Calculated properties

Crystal & Functional & Remark & Jump rate per path along the easiest diffusion direction at 25 °C [s⁻¹] & Jump rate per path along the easiest diffusion direction at 100 °C [s⁻¹] & Jump rate per path along the easiest diffusion direction at 250 °C [s⁻¹] & Jump rate per path along the easiest diffusion direction at 400 °C [s⁻¹] \\
\hline
individual tungsten atom adsorbed on Ru(0001) with 1/4 ML of tungsten embedded in the first atomic layer & transition-state theory on PBEsol with r²SCAN+rVV10's prefactor & not checked against measurements; the added element's arrangement is assumed & 1.4e-06 & 0.0065 & 100 & 21000 \\
one Pt atom adsorbed on the Cu(110) slab with an applied equibiaxial tensile strain of 1.5% & transition-state theory on RPBE with r²SCAN+rVV10's prefactor & not checked against measurements & 52000 & 1.7e+06 & 9.1e+07 & 8.2e+08 \\
a single In adatom on bare anatase TiO2(101) & transition-state theory on rev-vdW-DF2 with r²SCAN+rVV10's prefactor & the same calculation in r2SCAN+rVV10 missed its lab check on barriers & 2.2e+06 & 3.3e+07 & 7.6e+08 & 4.3e+09 \\
a single Y adatom on bare GaN(10-10) & transition-state theory on r²SCAN+rVV10 & this method missed its lab check on barriers; the adatom is metastable, as it's lower once it enters or rearranges the surface & 0.0081 & 7.7 & 19000 & 1.5e+06 \\